Calculated properties

Formula; System; Functional; Remark; Result
polar o-HfO2 co-doped on the cation sublattice with Mg (6.25%) and W (6.25%); unstressed, one Hf28Mg2W2O64 SQS, uniform polarization inversion, polar → tetragonal → reversed polar; r2SCAN+rVV10; the tetragonal structure is distorted; "volume per cation site (at the transition state) 33.09 Å³; calculated band gap (at the transition state) 3.06 eV"
Pca2_1 Hf0.5Zr0.5O2:Si with 3.12% Si on the cation sublattice and 3.12% uncompensated O vacancies on the O sublattice; unstressed, one Zr16Hf15SiO62 SQS, uniform polarization inversion, polar → tetragonal → reversed polar; r2SCAN+rVV10; -; "volume per cation site (at the transition state) 33.64 Å³; calculated band gap (at the transition state) 1.98 eV"
Al0.67Sc0.33N, layered hexagonal, buckling suppressed by constraint, cation-site dopants Mg (4.17%) and Ti (4.17%); relaxed lattice parameters and positions (zero stress), one Al28Sc16Ti2Mg2N48 SQS, no configurational averaging; r2SCAN+rVV10; -; "volume per cation site 22.09 Å³; c/a ratio 1.243"
HfO2 (polar orthorhombic Pca2₁) doped with Be on 3.12% of the cation sublattice and charge-balanced by vacancies on 1.56% of O sites; (111) film, +2% biaxial strain, Hf31BeO63 SQS cell, homogeneous polarization switching with polar and spacer layers interchanged; r2SCAN+rVV10; another path to the same state is lower; "volume per cation site (at the transition state) 35.58 Å³; calculated band gap (at the transition state) 4.35 eV"
polar o-ZrO2 co-doped on the cation sublattice with Ba (3.12%) and W (3.12%); zero external stress, single Zr30BaWO64 SQS cell, lowest-lying free (unconstrained) switching path found, 32-f.u. cell; r2SCAN+rVV10; -; "volume per cation site (at the transition state) 34.68 Å³; calculated band gap (at the transition state) 3.35 eV"
layered hexagonal ZnO, held flat, with Al substituted on 8.33% of cation sites and 4.17% of cation sites left vacant for charge compensation; relaxed lattice parameters and positions (zero stress), one Zn42Al4O48 SQS, no configurational averaging; r2SCAN+rVV10; -; "volume per cation site 21.99 Å³; c/a ratio 1.294"
La,V co-doped antipolar orthorhombic Pbca HfO2 with 6.25% La and 6.25% V on the cation sites; relaxed lattice parameters and positions (zero stress), one Hf28La2V2O64 SQS, no configurational averaging; r2SCAN+rVV10; -; volume per cation site 33.29 Å³
Hf0.5Zr0.5O2 (polar orthorhombic Pca2₁) doped with Sr on 3.12% of the cation sublattice and charge-balanced by vacancies on 1.56% of O sites; (111) film, εxx = εyy = 0%, single SQS cell (Zr16Hf15SrO63), lowest unconstrained switching pathway found, 32 f.u. switched; r2SCAN+rVV10; -; "volume per cation site (at the transition state) 33.68 Å³; calculated band gap (at the transition state) 4.53 eV"
polar orthorhombic (Pca21) HfO2 with Sr on 3.12% of the cation sites and Nb on 6.25% of the cation sites; stress-free, one quasi-random Hf29Nb2SrO64 cell, uniform polarization reversal with oxygen crossing the cation planes, through Pbcm; r2SCAN+rVV10; -; "volume per cation site (at the transition state) 32.60 Å³; calculated band gap (at the transition state) 3.66 eV"
polar orthorhombic (Pca21) ZrO2 with uncompensated vacancies on 3.12% of the O sites; clamped to the polar phase's (111) plane at 0% biaxial strain, in its own lowest orientation, Zr32O62 cell; r2SCAN+rVV10; -; "volume per cation site 33.75 Å³; mean in-plane stress (positive if tensile) -0.2 GPa"
polar orthorhombic (Pca21) HfO2 with Sc on 12.5% of the cation sites and compensating vacancies on 3.12% of the O sites; (111) film at +2% biaxial strain, one quasi-random Hf28Sc4O62 cell, uniform polarization reversal with the polar and spacer layers swapping roles; r2SCAN+rVV10; -; "volume per cation site (at the transition state) 33.67 Å³; calculated band gap (at the transition state) 4.37 eV"
HfO2 (Pca2₁) doped with Ce at 12.5% of the cation sublattice; (111) film, εxx = εyy = 0%, single SQS cell (Hf28Ce4O64), lowest unconstrained switching pathway found, 32 f.u. switched; r2SCAN+rVV10; -; "volume per cation site (at the transition state) 34.20 Å³; calculated band gap (at the transition state) 2.43 eV"